DFT results

monoclinic GeO2 (germania) (P21/c, monoclinic) was studied in optB86b-vdW, where its effective mass of electrons equals 0.52 m0.